Relaxed structures from a DFT study of these cases:
- an In vacancy with added 2 H near the interface of amorphous HfO2 on amorphous In2O3
- an In vacancy near the interface of amorphous HfO2 on amorphous In2O3

They can include metastable forms and reference structures, such as a clean host or a free molecule. Learned potentials proposed many of the starting structures, and made any amorphous part.

A periodic cell (H2Hf40In51O158, charge +4, net moment 1 μB), relaxed in r2SCAN:
251
Lattice="11 0 0 0 11 0 0 0 26.2338" pbc="T T T"
O 10.885 9.489 0.014
Hf 7.729 8.155 0.215
Hf 5.585 5.459 0.304
O 9.529 7.141 0.261
O 5.848 9.467 0.258
O 10.988 4.596 0.475
In 9.832 0.23 0.6
O 1.097 0.813 0.561
In 1.829 5.697 0.575
O 3.905 6.439 0.557
O 7.742 0.884 0.738
O 2.744 3.677 0.985
O 2.801 9.636 1.128
In 0.801 2.877 1.349
In 5.761 0.331 1.392
In 4.361 8.283 1.412
O 3.821 1.264 1.589
O 6.539 7.217 1.669
O 8.691 9.354 1.666
O 9.95 1.983 1.846
In 10.737 8.352 1.889
In 7.967 2.832 2.006
O 5.619 4.594 2.08
O 1.524 7.259 2.109
In 2.177 0.148 2.436
O 6.14 2.015 2.64
In 4.23 3.059 2.684
O 1.088 4.832 2.919
O 8.267 4.643 3.131
O 0.251 10.198 3.083
O 5.69 10.145 3.246
O 1.435 1.976 3.257
In 7.534 9.111 3.337
In 6.487 5.943 3.421
O 4.319 7.464 3.405
In 10.186 5.354 3.559
O 10.003 7.461 3.703
In 2.434 6.438 3.806
In 10.376 1.396 3.857
O 8.334 1.889 4.038
O 3.564 4.481 4.183
In 6.429 0.906 4.518
O 2.784 10.523 4.461
O 4.429 1.952 4.637
In 1.619 3.613 4.639
O 7.16 7.535 4.551
O 10.478 3.416 4.728
In 4.328 9.006 4.862
In 0.902 9.583 5.018
O 7.936 10.336 4.986
In 8.329 3.607 5.304
O 6.433 4.949 5.346
O 2.341 8.034 5.326
O 1.372 5.583 5.605
In 9.009 7.531 5.644
O 10.841 0.496 5.666
O 9.275 5.495 5.663
In 4.837 3.65 5.809
In 3.293 0.856 6.062
O 6.789 2.387 6.148
O 5.218 10.652 6.199
O 1.977 2.602 6.428
O 10.453 8.89 6.443
In 9.129 10.598 6.608
O 4.724 7.843 6.696
In 10.823 4.963 6.984
In 6.145 6.256 6.99
In 2.715 6.683 7.017
O 7.606 7.836 7.198
O 4.276 5.131 7.276
In 0.449 1.642 7.474
O 4.304 2.233 7.513
O 9.8 3.121 7.503
O 2.032 10.882 7.503
In 6.155 1.303 7.763
In 5.923 9.283 7.792
O 7.61 10.765 8.143
O 1.605 5.005 8.205
O 10.337 0.09 8.32
O 10.136 6.503 8.261
In 3.055 3.606 8.498
In 0.493 9.238 8.468
O 7.284 5.205 8.61
O 1.819 7.676 8.618
In 8.329 7.175 9.113
O 4.977 10.875 9.072
In 8.778 3.553 9.322
In 2.837 0.335 9.416
O 1.604 2.154 9.356
O 6.261 8.012 9.379
O 6.76 2.373 9.493
In 0.712 6.154 9.708
O 9.711 8.839 9.682
In 8.984 10.869 9.906
In 6.07 4.43 10.147
O 10.403 4.546 10.138
O 4.104 3.955 10.26
O 1.512 10.004 10.251
O 9.513 1.817 10.605
In 5.708 0.947 10.713
In 0.446 2.981 10.988
O 3.651 7.278 11.176
O 3.732 0.881 11.258
O 7.83 4.095 11.289
O 8.008 7.059 11.253
In 5.739 7.764 11.313
O 1.674 4.773 11.531
O 0.479 7.293 11.526
In 2.178 8.617 11.597
O 8.378 10.031 11.728
O 5.766 5.721 11.817
In 9.587 8.299 11.796
In 3.658 5.313 11.959
O 6.689 1.104 12.435
In 8.375 2.429 12.388
H 1.004 0.909 12.615
O 1.244 1.844 12.772
O 10.246 3.647 12.806
In 0.171 5.557 12.836
In 7.742 5.612 12.829
In 3.413 2.006 12.893
O 0.738 9.944 12.955
O 5.754 8.768 13.133
O 4.397 3.693 13.176
In 7.197 10.261 13.417
O 9.557 6.765 13.514
O 3.067 9.003 13.462
O 10.562 9.454 13.451
O 9.245 1.617 14.086
O 7.185 3.559 14.104
O 3.966 6.073 14.187
O 1.066 4.539 14.458
O 3.618 0.93 14.588
Hf 10.954 2.729 14.589
O 6.734 6.068 14.609
H 10.646 0.052 14.729
Hf 4.421 8.073 14.7
In 2.154 10.405 14.696
Hf 5.376 4.373 14.832
O 8.396 9.093 14.837
O 1.01 7.191 14.864
O 6.854 0.402 15.189
O 0.388 0.514 15.157
Hf 10.05 8.01 15.262
O 1.079 8.524 15.524
Hf 7.891 2.275 15.598
Hf 2.419 5.535 15.609
O 9.584 3.685 15.697
O 3.479 3.869 15.887
O 5.931 8.42 15.914
O 3.651 9.773 16.063
Hf 4.85 0.64 16.234
O 5.817 2.651 16.191
O 9.168 6.534 16.338
O 3.284 7.25 16.344
O 0.885 2.443 16.519
Hf 7.017 6.903 16.482
O 9.107 0.902 16.61
Hf 8.017 10.184 16.597
O 5.594 5.392 16.711
O 10.011 9.409 16.864
Hf 0.049 0.833 17.448
Hf 9.285 4.743 17.381
O 1.699 5.09 17.412
O 7.936 3.234 17.505
Hf 2.299 8.575 17.476
O 6.162 10.734 17.504
O 3.612 1.196 17.641
Hf 2.499 3.144 17.675
O 7.775 8.416 17.738
O 1.46 10.41 17.746
Hf 6.159 4.026 18.027
O 0.644 7.544 18.128
O 7.558 5.651 18.25
O 4.328 3.467 18.546
O 10.565 4.471 18.805
Hf 9.913 8.635 18.836
O 8.44 10.413 18.802
O 1.447 1.684 18.931
O 10.037 1.607 19.055
O 3.154 9.081 19.21
Hf 6.524 9.681 19.167
Hf 2.906 0.192 19.422
Hf 1.171 5.856 19.399
O 5.798 7.848 19.373
O 3.102 6.325 19.555
O 2.084 3.909 19.651
O 9.016 7.221 19.881
O 4.93 10.729 19.937
O 6.072 4.483 20.085
Hf 0.199 2.958 20.177
Hf 7.108 6.414 20.248
O 10.489 9.927 20.226
Hf 8.903 0.624 20.441
Hf 4.055 3.673 20.54
Hf 4.01 7.673 20.55
O 7.176 1.806 20.594
O 0.463 7.441 20.648
O 3.627 1.709 20.777
O 7.177 10.239 21.059
O 0.258 4.924 21.2
O 1.901 10.762 21.202
O 8.411 5.132 21.26
O 9.549 2.503 21.359
O 5.454 6.673 21.529
Hf 5.616 0.782 21.574
Hf 7.434 3.493 21.84
Hf 0.828 9.109 21.75
Hf 9.87 6.535 21.855
O 1.067 2.478 22.006
O 3.177 4.742 21.982
O 7.789 7.584 21.994
O 5.343 2.853 22.15
O 2.751 8.07 22.05
O 9.318 0.126 22.366
O 9.998 8.531 22.639
O 4.231 10.917 22.729
Hf 2.454 1.067 22.844
Hf 8.045 9.561 22.892
Hf 1.302 4.45 23.047
O 6.449 4.79 23.183
O 0.629 6.461 23.228
Hf 10.218 1.79 23.297
Hf 6.495 6.803 23.411
O 6.764 0.332 23.488
O 8.195 2.78 23.514
Hf 4.431 4.401 23.614
O 6.168 8.835 23.641
O 0.798 0.59 23.824
O 2.981 2.825 23.817
O 1.152 9.033 23.83
O 9.187 6.281 23.892
O 10.751 3.655 24.043
O 4.569 6.431 23.998
Hf 2.625 7.31 24.02
O 2.496 5.229 24.521
Hf 5.028 10.3 24.533
Hf 10.477 7.869 24.687
O 8.594 9.023 24.803
O 3.139 0.424 24.869
O 3.534 8.905 24.916
O 9.342 1.112 25.009
Hf 7.425 1.787 25.101
In 9.417 4.779 25.362
O 6.902 6.561 25.438
O 5.002 3.861 25.491
O 5.496 1.113 25.581
O 1.29 7.375 25.626
Hf 1.799 10.072 25.569
In 3.569 2.229 25.871
O 7.847 3.614 26.19

A periodic cell (H2Hf40In51O158, charge +4, net moment 1 μB), relaxed in r2SCAN:
251
Lattice="11 0 0 0 11 0 0 0 26.2338" pbc="T T T"
O 10.914 9.512 0.015
Hf 5.389 5.49 0.154
Hf 7.746 8.226 0.236
O 5.858 9.505 0.246
O 9.534 7.2 0.289
O 1.135 0.849 0.534
O 10.949 4.618 0.473
In 9.823 0.235 0.585
O 3.807 6.545 0.629
O 7.736 0.908 0.726
In 1.732 5.776 0.757
O 2.743 3.731 0.966
O 2.844 9.698 1.123
In 0.806 2.895 1.306
In 5.764 0.378 1.377
In 4.398 8.362 1.481
O 3.832 1.319 1.577
O 8.716 9.453 1.674
O 9.965 1.996 1.809
O 6.618 7.509 1.874
In 10.696 8.434 1.928
In 7.987 2.851 1.951
O 5.59 4.72 1.972
O 1.454 7.379 2.225
In 2.201 0.188 2.431
O 6.147 2.1 2.612
In 4.247 3.135 2.632
O 1.073 4.873 2.889
O 8.264 4.66 3.106
O 0.263 10.259 3.114
O 1.433 2.011 3.236
O 5.698 10.194 3.235
In 7.493 9.032 3.324
In 6.5 5.972 3.371
In 10.176 5.413 3.541
O 4.303 7.516 3.462
O 9.801 7.502 3.668
In 10.393 1.409 3.817
In 2.424 6.506 3.84
O 8.353 1.876 3.994
O 3.553 4.521 4.15
In 6.447 0.914 4.469
O 2.81 10.545 4.456
O 4.433 1.973 4.593
In 1.609 3.653 4.601
O 10.464 3.462 4.713
O 7.032 7.522 4.698
In 4.361 9.039 4.927
In 0.94 9.64 5.04
O 7.947 10.288 4.962
In 8.321 3.627 5.229
O 6.425 4.921 5.268
O 2.369 8.084 5.407
O 1.345 5.626 5.585
O 10.865 0.547 5.652
O 9.234 5.539 5.678
In 8.963 7.587 5.663
In 4.819 3.669 5.759
In 3.315 0.893 6.037
O 6.812 2.394 6.093
O 5.248 10.68 6.198
O 1.991 2.641 6.399
O 10.459 8.91 6.429
In 9.153 10.65 6.55
In 6.166 6.302 6.83
O 4.745 7.907 6.835
In 10.802 4.989 6.965
In 2.713 6.697 7.041
O 4.28 5.175 7.21
O 7.579 7.881 7.296
In 0.473 1.677 7.452
O 4.325 2.286 7.467
O 9.816 3.133 7.514
O 2.061 10.904 7.481
In 6.168 1.341 7.709
In 5.97 9.338 7.865
O 7.663 10.843 8.107
O 1.604 5.019 8.176
O 10.396 0.086 8.273
O 10.172 6.533 8.28
In 3.062 3.629 8.456
In 0.529 9.238 8.45
O 7.228 5.308 8.583
O 1.84 7.679 8.663
O 4.973 10.96 9.02
In 8.363 7.167 9.119
O 1.612 2.175 9.337
In 8.785 3.528 9.326
In 2.843 0.367 9.402
O 6.775 2.407 9.442
In 0.744 6.121 9.727
O 6.584 8.607 9.747
O 9.77 8.874 9.726
In 9.041 10.893 9.823
In 6.071 4.439 10.101
O 10.408 4.523 10.124
O 4.104 3.986 10.219
O 1.536 10.023 10.254
O 9.516 1.766 10.615
In 5.723 0.986 10.679
H 7.52 9.346 10.937
In 0.459 2.97 10.995
O 3.64 7.238 11.109
O 3.757 0.926 11.229
O 8.07 6.944 11.221
O 7.819 4.052 11.263
In 5.669 7.719 11.332
O 1.675 4.761 11.52
O 0.547 7.261 11.55
In 2.212 8.62 11.566
O 8.147 9.823 11.569
O 5.772 5.703 11.797
In 9.639 8.165 11.768
In 3.656 5.28 11.969
O 6.785 1.003 12.362
In 8.392 2.421 12.413
H 0.987 0.905 12.602
O 1.261 1.827 12.755
O 10.264 3.592 12.794
In 7.751 5.547 12.831
In 3.414 1.973 12.915
In 0.191 5.5 12.886
O 0.55 10.056 12.993
O 5.675 8.752 13.129
O 4.404 3.668 13.16
O 10.504 9.351 13.393
O 9.57 6.736 13.5
O 2.95 9.02 13.46
In 7.106 10.21 13.467
O 9.235 1.577 14.094
O 7.159 3.498 14.061
O 3.943 6.07 14.166
O 3.73 0.834 14.533
O 1.088 4.47 14.468
Hf 10.975 2.613 14.631
O 6.761 5.992 14.604
Hf 4.331 8.09 14.725
In 2.09 10.438 14.745
Hf 5.377 4.332 14.837
O 8.38 9.078 14.813
O 0.984 7.142 14.894
O 6.852 0.385 15.19
O 0.559 0.655 15.263
Hf 10.042 7.999 15.284
O 1.064 8.484 15.539
Hf 7.911 2.255 15.598
Hf 2.418 5.497 15.616
O 9.545 3.668 15.651
O 3.472 3.824 15.873
O 5.903 8.365 15.858
O 3.615 9.742 16.073
Hf 4.85 0.628 16.235
O 5.826 2.635 16.187
O 9.158 6.508 16.328
O 3.274 7.221 16.351
Hf 7.006 6.87 16.47
O 9.105 0.885 16.625
Hf 8.027 10.174 16.598
O 0.751 2.613 16.658
O 5.584 5.364 16.704
O 9.992 9.357 16.869
Hf 0.087 0.82 17.378
Hf 9.3 4.706 17.36
O 1.742 5.107 17.438
O 7.942 3.212 17.512
Hf 2.299 8.54 17.51
O 6.16 10.696 17.485
O 3.574 1.18 17.605
Hf 2.484 3.126 17.686
O 7.727 8.392 17.717
O 1.449 10.355 17.801
Hf 6.171 4.012 18.033
O 7.56 5.632 18.245
O 0.641 7.522 18.166
O 4.339 3.436 18.54
O 10.56 4.478 18.817
O 8.434 10.371 18.797
O 1.461 1.647 18.934
Hf 9.917 8.618 18.855
O 10.047 1.571 19.043
O 3.171 9.027 19.241
Hf 6.513 9.646 19.159
Hf 2.893 0.153 19.419
Hf 1.174 5.834 19.422
O 5.792 7.816 19.429
O 2.079 3.878 19.65
O 3.116 6.281 19.603
O 9.014 7.204 19.885
O 4.932 10.736 19.895
O 6.071 4.476 20.089
Hf 0.191 2.927 20.152
Hf 7.106 6.395 20.27
O 10.476 9.892 20.258
Hf 8.908 0.601 20.416
Hf 4.052 3.643 20.523
O 7.175 1.78 20.57
Hf 4.017 7.62 20.614
O 0.472 7.416 20.694
O 3.614 1.679 20.784
O 7.159 10.208 21.049
O 0.265 4.908 21.209
O 1.91 10.712 21.199
O 9.542 2.488 21.339
O 8.414 5.115 21.275
Hf 5.613 0.755 21.549
O 5.469 6.641 21.622
Hf 7.446 3.46 21.82
Hf 0.828 9.082 21.785
Hf 9.863 6.523 21.873
O 1.054 2.444 21.991
O 3.183 4.722 21.957
O 7.801 7.571 21.994
O 5.348 2.833 22.13
O 2.749 7.995 22.116
O 9.305 0.111 22.348
O 9.998 8.517 22.669
O 4.239 10.87 22.703
Hf 2.463 1.042 22.819
Hf 8.039 9.547 22.886
Hf 1.295 4.427 23.042
O 6.48 4.745 23.21
Hf 10.223 1.755 23.272
O 0.518 6.401 23.307
O 6.762 0.296 23.467
O 8.206 2.74 23.485
Hf 6.617 6.742 23.485
Hf 4.436 4.374 23.567
O 6.197 8.777 23.68
O 0.803 0.538 23.787
O 2.966 2.808 23.791
O 9.032 6.289 23.912
O 1.165 8.98 23.864
O 10.751 3.616 24.042
Hf 2.648 7.281 24.099
O 4.675 6.348 24.195
O 2.529 5.219 24.454
Hf 5.046 10.278 24.521
Hf 10.473 7.868 24.721
O 3.15 0.412 24.832
O 8.609 9.054 24.814
O 3.554 8.892 24.934
O 9.343 1.078 24.984
Hf 7.425 1.766 25.076
In 9.41 4.745 25.319
O 4.972 3.801 25.45
O 5.493 1.102 25.552
O 6.884 6.582 25.589
Hf 1.819 10.078 25.572
O 1.285 7.342 25.66
In 3.533 2.217 25.85
O 7.877 3.566 26.137

A periodic cell (H2Hf40In51O158, charge +4, net moment 1 μB), relaxed in r2SCAN:
251
Lattice="11 0 0 0 11 0 0 0 26.2338" pbc="T T T"
O 10.914 9.511 0.014
Hf 5.351 5.484 0.138
Hf 7.755 8.222 0.249
O 5.849 9.504 0.246
O 9.533 7.204 0.298
O 1.145 0.856 0.527
O 10.947 4.61 0.462
In 9.82 0.237 0.586
O 3.784 6.557 0.631
O 7.732 0.907 0.72
In 1.712 5.781 0.793
O 2.744 3.737 0.969
O 2.831 9.705 1.124
In 0.806 2.896 1.311
In 5.761 0.386 1.376
In 4.39 8.373 1.477
O 3.829 1.323 1.578
O 8.723 9.476 1.669
O 9.97 1.991 1.804
In 7.995 2.865 1.94
O 6.639 7.558 1.905
In 10.698 8.47 1.947
O 5.58 4.75 1.965
O 1.438 7.393 2.245
In 2.2 0.201 2.438
O 6.144 2.125 2.584
In 4.244 3.154 2.633
O 1.063 4.887 2.884
O 8.268 4.696 3.09
O 0.278 10.276 3.14
O 1.424 2.027 3.244
In 7.505 9.067 3.338
O 5.708 10.23 3.252
In 6.503 6.005 3.356
In 10.18 5.451 3.545
O 4.303 7.563 3.465
O 9.759 7.535 3.659
In 10.383 1.425 3.835
In 2.432 6.54 3.856
O 8.353 1.924 3.958
O 3.536 4.571 4.141
In 6.457 0.965 4.46
O 2.828 10.595 4.476
O 4.436 2.041 4.58
In 1.605 3.674 4.607
O 10.456 3.494 4.717
O 7.009 7.554 4.727
In 4.373 9.1 4.928
O 8.002 10.349 4.931
In 0.967 9.694 5.084
In 8.31 3.688 5.19
O 6.42 4.993 5.254
O 2.379 8.114 5.414
O 1.328 5.656 5.588
O 10.858 0.568 5.677
In 4.82 3.757 5.748
O 9.242 5.585 5.682
In 8.977 7.635 5.663
O 6.833 2.453 6.043
In 3.353 0.952 6.057
O 5.275 10.77 6.2
O 1.997 2.666 6.404
O 10.495 8.923 6.461
In 9.152 10.642 6.582
In 6.165 6.488 6.738
O 4.741 8.049 6.858
In 10.807 5.01 6.969
In 2.704 6.738 7.053
O 4.28 5.271 7.21
O 7.635 8.111 7.267
O 4.377 2.398 7.415
In 0.512 1.671 7.484
O 2.087 10.934 7.501
O 9.896 3.154 7.554
In 6.226 1.45 7.698
In 5.947 9.489 7.918
O 7.677 10.934 8.117
O 1.636 5.036 8.186
O 10.394 0.104 8.314
O 10.13 6.471 8.364
In 3.087 3.647 8.459
O 7.126 5.646 8.481
In 0.532 9.275 8.488
O 1.809 7.683 8.682
O 5.004 0.218 9.065
In 8.348 7.319 9.097
O 6.909 2.658 9.287
O 1.679 2.183 9.357
In 8.947 3.472 9.401
In 2.87 0.355 9.464
In 0.746 6.1 9.742
O 6.559 8.698 9.762
O 9.751 8.923 9.779
In 8.989 10.94 9.854
In 6.194 4.665 9.984
O 4.353 3.719 10.205
O 10.548 4.446 10.243
O 1.561 9.995 10.265
In 5.405 1.752 10.593
O 9.569 1.764 10.661
H 7.469 9.456 10.96
In 0.576 2.853 11.124
O 3.689 7.213 11.111
O 7.87 4.137 11.228
O 8.022 7.019 11.246
O 3.683 0.932 11.343
In 5.707 7.753 11.355
O 1.799 4.753 11.53
In 2.218 8.569 11.55
O 0.521 7.247 11.558
O 8.085 9.914 11.618
O 5.794 5.715 11.785
In 9.611 8.205 11.804
In 3.735 5.26 12.028
O 6.706 1.273 12.083
In 8.42 2.479 12.406
O 10.209 3.631 12.848
In 0.228 5.462 12.844
In 7.794 5.548 12.835
O 1.233 1.939 12.924
In 3.255 2.014 13.026
O 0.503 9.944 13.008
O 4.478 3.599 13.146
O 5.77 8.741 13.206
In 6.704 10.571 13.186
O 2.98 8.956 13.442
O 9.591 6.7 13.504
O 10.429 9.324 13.47
O 9.228 1.543 14.071
O 7.177 3.47 14.076
O 3.979 6.026 14.19
H 7.462 8.39 14.408
O 3.841 0.717 14.472
O 1.065 4.494 14.496
Hf 0.021 2.531 14.567
O 6.798 5.972 14.618
In 2.086 10.421 14.645
Hf 5.407 4.271 14.837
Hf 4.304 8.056 14.787
O 8.253 8.788 14.82
O 1.029 7.082 14.895
O 6.861 0.298 15.107
O 0.557 0.563 15.299
Hf 10.102 7.835 15.294
O 1.086 8.438 15.519
Hf 7.95 2.209 15.59
Hf 2.437 5.43 15.619
O 9.548 3.592 15.674
O 3.477 3.737 15.845
O 5.895 8.283 15.906
O 3.565 9.694 16.071
Hf 4.837 0.608 16.235
O 5.841 2.555 16.178
O 9.172 6.413 16.362
O 3.272 7.17 16.374
Hf 7.014 6.785 16.52
O 9.086 0.792 16.601
O 0.777 2.564 16.628
Hf 7.988 10.103 16.558
O 5.592 5.282 16.713
O 9.928 9.259 16.773
Hf 0.088 0.787 17.358
Hf 9.308 4.608 17.371
O 1.769 5.057 17.444
O 6.16 10.651 17.446
O 7.938 3.13 17.537
Hf 2.28 8.513 17.505
O 3.538 1.119 17.586
Hf 2.478 3.075 17.688
O 7.721 8.335 17.732
O 1.387 10.299 17.85
Hf 6.178 3.94 18.056
O 0.615 7.475 18.144
O 7.56 5.565 18.265
O 4.344 3.355 18.54
O 10.584 4.425 18.818
Hf 9.882 8.576 18.818
O 8.421 10.336 18.755
O 1.455 1.613 18.931
O 10.037 1.541 19.025
Hf 6.501 9.612 19.148
O 3.164 8.991 19.237
Hf 2.873 0.111 19.428
Hf 1.175 5.795 19.422
O 5.787 7.783 19.432
O 3.114 6.245 19.606
O 2.083 3.837 19.655
O 9.011 7.173 19.882
O 4.927 10.712 19.872
O 6.055 4.44 20.098
Hf 0.191 2.885 20.155
O 10.441 9.837 20.239
Hf 7.098 6.362 20.285
Hf 8.906 0.559 20.393
Hf 4.043 3.598 20.523
O 7.168 1.744 20.557
Hf 4.009 7.585 20.62
O 0.478 7.37 20.697
O 3.6 1.635 20.791
O 7.158 10.168 21.028
O 0.265 4.869 21.209
O 1.886 10.678 21.197
O 9.537 2.445 21.328
O 8.414 5.076 21.269
Hf 5.608 0.718 21.544
O 5.463 6.616 21.63
Hf 7.441 3.421 21.814
Hf 0.813 9.042 21.779
O 3.182 4.688 21.95
Hf 9.86 6.486 21.874
O 1.049 2.406 21.992
O 7.798 7.532 21.995
O 5.345 2.791 22.13
O 2.742 7.961 22.121
O 9.304 0.075 22.332
O 9.991 8.481 22.665
O 4.23 10.828 22.691
Hf 2.462 1.011 22.82
Hf 8.034 9.518 22.878
Hf 1.294 4.395 23.042
O 6.477 4.718 23.2
Hf 10.218 1.717 23.265
O 0.497 6.363 23.315
O 6.754 0.267 23.447
O 8.207 2.712 23.476
Hf 6.625 6.714 23.504
Hf 4.433 4.349 23.561
O 6.193 8.749 23.674
O 0.803 0.508 23.796
O 2.956 2.785 23.788
O 9.009 6.264 23.917
O 1.156 8.952 23.862
O 10.748 3.579 24.036
Hf 2.642 7.262 24.109
O 4.679 6.32 24.209
O 2.533 5.2 24.437
Hf 5.045 10.256 24.519
Hf 10.467 7.848 24.727
O 3.155 0.396 24.823
O 8.603 9.032 24.806
O 3.547 8.876 24.938
O 9.332 1.043 24.971
Hf 7.419 1.748 25.073
In 9.416 4.714 25.304
O 4.964 3.779 25.446
O 5.491 1.085 25.538
O 6.867 6.576 25.616
Hf 1.812 10.074 25.567
O 1.275 7.319 25.663
In 3.519 2.203 25.853
O 7.881 3.546 26.122

A periodic cell (H2Hf40In51O158, charge +3), relaxed in r2SCAN:
251
Lattice="11 0 0 0 11 0 0 0 26.2338" pbc="T T T"
O 10.88 9.498 0.012
Hf 7.718 8.139 0.217
Hf 5.659 5.439 0.343
O 9.53 7.133 0.252
O 5.831 9.448 0.28
O 10.997 4.599 0.469
O 3.954 6.405 0.516
In 9.827 0.24 0.635
O 1.067 0.837 0.579
In 1.848 5.694 0.56
O 7.729 0.899 0.758
O 2.735 3.684 1.007
O 2.794 9.685 1.108
In 5.736 0.329 1.41
In 0.783 2.909 1.414
In 4.276 8.263 1.374
O 3.8 1.278 1.609
O 6.582 7.129 1.637
O 8.698 9.35 1.646
O 9.924 1.997 1.897
In 10.78 8.32 1.874
In 7.937 2.85 2.053
O 5.617 4.577 2.127
O 1.591 7.254 2.076
In 2.148 0.156 2.45
O 6.121 2 2.67
In 4.216 3.06 2.719
O 1.055 4.772 2.944
O 0.246 10.165 3.072
O 8.239 4.659 3.187
O 1.404 1.962 3.302
In 7.532 9.167 3.308
O 5.672 10.157 3.252
O 4.332 7.45 3.374
In 6.425 5.973 3.469
In 10.177 5.332 3.601
O 10.064 7.445 3.709
In 2.408 6.42 3.797
In 10.337 1.43 3.916
O 8.296 1.933 4.095
O 3.548 4.496 4.209
O 7.172 7.586 4.503
O 2.761 10.525 4.473
In 6.401 0.916 4.569
O 4.403 1.981 4.673
In 1.607 3.606 4.682
O 10.454 3.424 4.806
In 4.318 9.005 4.831
O 7.967 10.371 4.945
In 0.881 9.562 5.011
O 2.329 8.022 5.305
In 8.276 3.652 5.355
O 6.409 5.013 5.418
O 1.35 5.587 5.622
In 8.995 7.548 5.594
O 10.84 0.476 5.683
O 9.268 5.516 5.714
In 4.83 3.675 5.849
In 3.279 0.842 6.09
O 6.749 2.412 6.211
O 5.195 10.648 6.15
O 1.956 2.578 6.463
O 10.457 8.869 6.468
O 4.7 7.843 6.647
In 9.122 10.577 6.605
In 10.814 4.955 7.013
In 2.694 6.704 7.028
In 6.099 6.275 7.15
O 7.654 7.852 7.174
O 4.247 5.133 7.323
In 0.442 1.615 7.529
O 4.279 2.229 7.55
O 9.821 3.106 7.551
O 2.008 10.876 7.558
In 5.9 9.272 7.765
In 6.126 1.33 7.852
O 7.559 10.749 8.055
O 1.614 5.009 8.198
O 10.271 0.088 8.35
O 10.155 6.436 8.397
In 3.041 3.6 8.542
In 0.485 9.273 8.509
O 7.331 5.103 8.626
O 1.798 7.686 8.667
O 4.945 10.803 9.019
In 8.327 7.144 9.077
O 6.119 7.689 9.151
O 1.625 2.134 9.415
In 8.831 3.514 9.376
In 2.872 0.345 9.461
O 6.78 2.268 9.625
O 9.672 8.893 9.748
In 0.771 6.064 9.774
In 8.82 10.848 9.893
In 6.076 4.36 10.165
O 10.506 4.404 10.216
O 4.09 3.989 10.289
O 1.456 10.069 10.312
O 9.468 1.728 10.689
In 5.856 0.605 10.814
O 7.19 9.944 11.038
In 0.49 2.832 11.139
O 3.758 7.357 11.136
O 8.02 7.159 11.21
In 5.847 7.897 11.189
O 3.849 0.798 11.278
O 7.87 4.163 11.293
O 0.556 7.31 11.54
In 2.249 8.623 11.477
O 1.731 4.85 11.565
O 5.817 5.806 11.728
In 9.695 8.229 11.761
In 3.731 5.401 11.967
In 8.315 2.498 12.406
O 6.773 1.1 12.585
In 3.456 2.081 12.793
In 7.727 5.703 12.769
O 9.354 10.035 12.813
O 1.376 1.991 12.924
O 10.214 3.637 12.882
In 0.199 5.531 12.856
O 4.507 3.74 13.138
O 5.689 8.705 13.158
O 9.575 6.767 13.441
O 2.894 9.063 13.397
In 7.17 10.144 13.382
H 9.453 0.599 13.73
O 10.448 9.55 13.719
O 9.346 1.522 14.017
O 7.244 3.456 14.157
O 3.948 6.109 14.162
O 3.813 0.981 14.505
Hf 0.164 2.707 14.533
O 1.071 4.566 14.51
O 6.765 5.987 14.569
In 2.249 10.582 14.557
Hf 4.339 8.105 14.662
H 10.876 10.797 14.714
Hf 5.43 4.323 14.832
O 1.004 7.149 14.892
O 8.18 8.812 15.016
O 6.932 0.336 15.208
O 0.477 0.449 15.161
Hf 10.043 8.006 15.238
O 1.075 8.531 15.447
Hf 2.458 5.544 15.618
Hf 7.912 2.224 15.662
O 9.63 3.533 15.695
O 3.524 3.866 15.874
O 5.77 8.309 15.96
O 3.597 9.815 16
Hf 4.885 0.64 16.223
O 5.856 2.61 16.226
O 9.203 6.457 16.295
O 3.256 7.262 16.348
Hf 7.054 6.926 16.416
O 0.977 2.42 16.484
O 9.164 0.842 16.582
Hf 8.032 10.134 16.626
O 5.645 5.374 16.683
O 10.009 9.35 16.865
Hf 9.322 4.697 17.319
Hf 0.082 0.86 17.443
O 1.746 5.076 17.422
Hf 2.271 8.618 17.414
O 7.955 3.197 17.521
O 6.166 10.701 17.507
O 3.627 1.179 17.629
Hf 2.543 3.146 17.683
O 7.747 8.388 17.766
O 1.424 10.425 17.822
Hf 6.193 4.035 18.028
O 0.668 7.539 18.11
O 7.595 5.639 18.228
O 4.36 3.468 18.548
O 10.59 4.467 18.772
O 8.452 10.4 18.811
O 1.465 1.709 18.928
Hf 9.954 8.627 18.858
O 10.049 1.609 19.051
O 3.164 9.071 19.158
Hf 6.53 9.674 19.181
Hf 2.91 0.187 19.419
Hf 1.188 5.858 19.382
O 5.798 7.853 19.387
O 3.121 6.293 19.589
O 2.102 3.91 19.66
O 9.025 7.228 19.89
O 4.925 10.714 19.956
O 6.094 4.49 20.083
Hf 0.207 2.97 20.173
Hf 7.122 6.415 20.22
O 10.489 9.942 20.249
Hf 8.913 0.626 20.448
Hf 4.069 3.69 20.544
Hf 4.011 7.683 20.532
O 7.182 1.814 20.605
O 0.457 7.468 20.613
O 3.643 1.718 20.771
O 7.182 10.256 21.068
O 0.26 4.936 21.182
O 1.908 10.772 21.201
O 8.412 5.144 21.27
O 9.557 2.507 21.362
O 5.454 6.664 21.503
Hf 5.617 0.791 21.578
Hf 0.833 9.118 21.749
Hf 7.434 3.505 21.851
Hf 9.875 6.545 21.85
O 1.072 2.489 22.006
O 3.176 4.733 21.991
O 7.784 7.597 21.995
O 2.754 8.099 22.034
O 5.346 2.864 22.155
O 9.314 0.14 22.382
O 9.999 8.539 22.636
O 4.231 10.938 22.743
Hf 2.456 1.086 22.848
Hf 8.044 9.569 22.901
Hf 1.304 4.463 23.041
O 6.441 4.803 23.188
O 0.662 6.485 23.186
Hf 10.213 1.806 23.312
Hf 6.457 6.824 23.382
O 6.764 0.348 23.509
O 8.192 2.794 23.531
Hf 4.425 4.413 23.631
O 6.155 8.856 23.636
O 0.798 0.609 23.834
O 2.979 2.836 23.827
O 1.149 9.054 23.827
O 9.234 6.283 23.89
O 4.535 6.458 23.938
O 10.747 3.674 24.035
Hf 2.612 7.325 24.006
O 2.49 5.238 24.525
Hf 5.021 10.312 24.547
Hf 10.474 7.883 24.686
O 8.589 9.021 24.803
O 3.135 0.448 24.876
O 3.52 8.92 24.92
O 9.341 1.137 25.036
Hf 7.419 1.8 25.124
In 9.418 4.798 25.38
O 6.898 6.566 25.396
O 5.008 3.867 25.501
O 5.49 1.115 25.604
O 1.28 7.371 25.614
Hf 1.781 10.107 25.565
In 3.56 2.248 25.892
O 7.82 3.654 26.222
